DFT results

- monoclinic ZrO2 (P21/c), As on O's site, threefold O site, charge +5, As relaxed off the site, like an interstitial beside a vacancy: DFT-PBEsol on-site force constant of As along the softest direction 15.4 eV/Å², on-site force constant of As along the intermediate principal axis 19.9 eV/Å², maximum principal value of the onsite force-constant tensor Φii of the arsenic atom 37.2 eV/Å²